Calculated properties

orthorhombic InAl3Sb4 in No. 25
functional: RPBE+D3
remark: doubtful: it includes the strain energy of another functional's geometry
formation energy from the elements: -0.16 eV per atom

orthorhombic NbVO4 in No. 65
functional: GGA-PBEsol
electronic DOS in a window of about ±0.2 eV centered on the Fermi energy: 0.564 states/eV per atom
spin polarization near the Fermi level: 82.64 %
maximum site-projected spin moment: 1.483 μ_B